Simulation summary

compound; space group; case; method; remark; highest optical phonon frequency at Γ [cm^-1]
Sr2CaLaIr; P4/mmm; -; HSE06 hybrid DFT; without LO-TO splitting; 140
CrC; Fm-3m; -; MACE-MPA-0 (machine-learned potential); without LO-TO splitting; 187
Ag3BiSe4; C2/m; -; PET-OMAD-S (machine-learned potential); without LO-TO splitting; 195
Ni3Cu; P4/mmm; -; DFT-LDA; without LO-TO splitting; 310
ScIr2RhB2; Cmmm; -; PET-OMat-S (machine-learned potential); without LO-TO splitting; 663
ReB2-type ruthenium diboride; -; +2% uniaxial strain along [0001], other dimensions held; HSE06 hybrid DFT; without LO-TO splitting; 697
BeHg2ZnTe4; R3m; -1.2% biaxial strain in the (10-10) plane; MACE-MPA-0 (machine-learned potential); without LO-TO splitting; 467
ordered Ba0.5Sr0.5CaOSe; P3m1; on the lattice of BaSrCa2O2S2; r2SCAN meta-GGA; without LO-TO splitting; 581
CoMo3; Immm; -; DFT (PBEsol); without LO-TO splitting; 269
CaNiGa6; P4/mmm; -; DFT (PBEsol); without LO-TO splitting; 266
PdNiSi4; R-3m; -; PET-OMAD-S (machine-learned potential); without LO-TO splitting; 338
TaMoS3Te; P3m1; +2% biaxial strain in the (0001) plane, other dimensions held; r²SCAN+D3(BJ); without LO-TO splitting; 430